HSE06-D3(BJ)//r2SCAN+rVV10 run on OH-terminated amorphous SiO₂ (4.1 OH nm⁻²), reaction OH* + PhSH → SPh* + H2O (PhSH = benzenethiol), 1.45 nm² periodic slab model (remark: r2SCAN+rVV10 missed its lab check on barriers; one patch of a glass that a learned potential made; the slab has a lower form) finished: activation barrier relative to the adsorbed state = 1.87 eV, transition-state energy referenced to the reactants at infinite separation = 0.76 eV
HSE06-D3(BJ)//r2SCAN+rVV10 with a ωB97M-V cluster correction run on mono-H-terminated Si(100)-(2×1) (one H bonded to each dimer atom), etch step Cl2(g) → Cl (on its neighbour Si) + Cl (on the site's own Si), with the surface's Si-Si (the named bond) parted (the first reaction of Cl2 near the Si-Si dimer bond of (*Si)2(*SiH)SiH), in-plane supercell area: 1.18 nm2 (remark: r2SCAN+rVV10 missed its lab check on barriers; another bond may react more easily) finished: Ea from the adsorbed state = 0.84 eV, energy of the TS referenced to the separated reactants = 0.63 eV, reverse barrier = 4.23 eV, highest overall barrier between any state and a later state on the energy profile = 0.84 eV